Compound & Space group & Case & Method & Remark & Result \\
\hline
wurtzite AlN & P63mc & Y on Al's site next to interstitial N, charge 0, spin 1/2, about Cs symmetry & r2SCAN on HSE06 geometries & - & total spin population on the Al atoms 0.05 electrons; total spin population on the N atoms 0.91 electrons; total spin population on the Y atoms 0.04 electrons \\
α-aluminium oxide & R-3c & carbon atom occupying an oxygen lattice site next to a zinc atom occupying an aluminum lattice site (CO–ZnAl), q = 0, S = 1/2, approximately C1 symmetry & DD-PBE0 on HSE06 geometries & this charge is never the stable one & total spin population on the Al atoms 0.07 electrons; total spin population on the C atoms 0.70 electrons; total spin population on the O atoms 0.20 electrons; total spin population on the Zn atoms 0.03 electrons \\